DFT-PBEsol predicts that Ag5CuSn2 in Pm, monoclinic (+1.12% shear deformation between [001] and [010]) has an electronic DOS in a window of about ±0.2 eV centered on the Fermi energy of 0.262 states/eV per atom, an energy difference ΔE with respect to the unstrained lattice of 0.223 meV atom⁻¹ and a shear stress τ of 0.381 GPa.

GFN1-xTB (tight binding) gives ordered Si0.125Ge0.875 in P3m1, trigonal a cell volume per atom of 24 Å^3/atom.

rSCAN gives a sheet of SnPtSe4 (on the lattice of SnPtS4) a valence band maximum below the vacuum level of 5.4 eV.

HSE06@PBE gives SbNbO4 in Pna21, orthorhombic ((001) biaxial strain, ε = +1%) a theoretical direct band gap of 4.158 eV. Experimentally, unstrained SbNbO4 (Pna21) has a band gap of 3.12 eV (powder).

DFT-PBEsol predicts that Si2VMo2N5 in R3m, rhombohedral (+1.5% strain along the [0001] axis, no transverse cell relaxation) has an electronic DOS in a window of about ±0.2 eV centered on the Fermi energy of 0.419 states/eV per atom, an energy difference ΔE with respect to the unstrained lattice of 3.761 meV atom⁻¹ and a uniaxial stress (tension positive) of 9.067 GPa.

DFT-PBEsol predicts that SnSi in Pmma (-3% biaxial strain in the (010) plane) has an electronic DOS in a window of about ±0.2 eV centered on the Fermi energy of 0.184 states/eV per atom, an energy difference ΔE with respect to the unstrained lattice of 13.75 meV atom⁻¹ and an average in-plane stress (tensile positive) of -2.440 GPa.

GFN1-xTB (tight binding) gives Al6P5As in P-4m2 a lowest Γ-point phonon frequency excluding acoustic modes (imaginary reported as negative) of 65.65 cm-1.

GFN1-xTB (tight binding) gives rock-salt TiN in Fm-3m (+0.75% biaxial strain in the (001) plane) a lowest Γ-point phonon frequency excluding acoustic modes (imaginary reported as negative) of 267.0 cm-1.